ScGaO₃ (space group R3̄)
functional: MACE-MPA-0 (machine-learned potential)
average volume per atom: 11 A^3/atom